DFT results

SrPb₃O₄ (Pm, No. 6) | HSE06 hybrid DFT (remark: doubtful: it includes the strain energy of another functional's geometry) | E_f -1.43 eV per atom
Hf₂MnRh (P4/mmm, No. 123) | GGA-PBEsol | lowest Γ-point phonon frequency excluding acoustic modes (imaginary reported as negative) 83.92 cm⁻¹
TiNi₅ (Cmmm, No. 65) | MEAM (force field) | lowest Γ-point phonon frequency excluding acoustic modes (imaginary reported as negative) 150.8 cm⁻¹
SrBaSeTe (R3m, No. 160) | M08-SO | calculated Eg^dir 4.508 eV
Mo₂IrNi (P4/mmm, No. 123) | DFT-LDA | calculated band-gap energy 0.00 eV
SrMn₂Cl₆ (P3̄1m, No. 162) | HSE06 hybrid DFT | mean atomic volume 26.2 Å³/atom
Ag₂MgGeSe₂Te₂ (C2, No. 5), on the lattice of Ag2CdGeSe2Te2 | DFT-LDA (remark: doubtful: the gap is so narrow that the bands may be crossed or inverted) | calculated band-gap energy 0.12 eV
InGaAl₂Sb₄ (P4̄m2, No. 115), at 2 GPa | r2SCAN meta-GGA | calculated band-gap energy 0.86 eV
Mg₃Nb₂O₈ (R3̄m, No. 166) | GGA-PBEsol | C33 218.6 GPa | C44 51.81 GPa | Poisson's ratio (Voigt–Reuss–Hill average) 0.291 | polycrystalline longitudinal sound velocity 6.783 km/s | shear sound speed (polycrystalline) 3.684 km/s | θD from elastic constants 535.4 K
TiPtRu₂ (P4/mmm, No. 123) | PET-OMat-S (machine-learned potential) | C44 164.2 GPa | Poisson's ratio (Voigt–Reuss–Hill average) 0.281 | polycrystalline longitudinal sound velocity 5.612 km/s | shear sound speed (polycrystalline) 3.099 km/s | θD from elastic constants 421.3 K
CsRbLiAlH₆ (P3m1, No. 156) | DFT-LDA | mean electronic dielectric constant ε∞ 3.443 | orientationally averaged refractive index in the long-wavelength limit 1.855 | linear birefringence (e-ray index minus o-ray index) 0.029
EuPtSn2Si (I4mm) | r2SCAN meta-GGA | mean atomic volume 22.9 Å³/atom
RbCrS₂ (R3m, No. 160) | rVV10+U | maximum local spin moment 3.191 Bohr magnetons
SrAgAsO₄ (Cmcm, No. 63) | GGA-PBEsol | θD from elastic constants 293.3 K
Sc₂CH₂ (P3̄m1, No. 164), on the lattice of Sc2CF2 | HSE06+D3(BJ) | calculated Eg^dir 1.664 eV
Y₂CuAu (Fm3̄m, No. 225), on the lattice of Y2CuGa | GGA-PBEsol | room-temperature resistivity 28.3 μΩ-cm
In3Al2N3As2 (R3m) | PET-OMat-S (machine-learned potential) (remark: without LO-TO splitting) | ω_max(Γ) 619 cm⁻¹
B20 cobalt monosilicide | SG4 | mean atomic volume 10.5 Å³/atom
BaBiAsB₂O₇ (R3, No. 146) | GGA-PBEsol | E_f -2.13 eV per atom
Zn3CdO2S2 (C2), +1% biaxial strain in the (001) plane | r2SCAN meta-GGA | static dielectric constant 10.3
Ga₂PbBr₆ (R3, No. 146) | HSE06+D3 | lowest Γ-point phonon frequency excluding acoustic modes (imaginary reported as negative) 27.25 cm⁻¹
Te₅Se₃O₁₈ (R3, No. 146) | r2SCAN+D3(BJ) | E_f -0.90 eV per atom
Pb₂P₂Te₅ (P3̄m1, No. 164) | r2SCAN+rVV10 | density 7.066 g/cm3 | average nearest-neighbor distance 2.951 Å | a-axis lattice constant 4.181 Å | length of lattice vector c 17.30 Å | average nearest-neighbor distance at the 6-coordinate Pb site 3.188 Å
V₄MoAl (P4/mmm, No. 123) | GGA-PBEsol | N(E) within ~0.4 eV of EF 0.961 states/eV per atom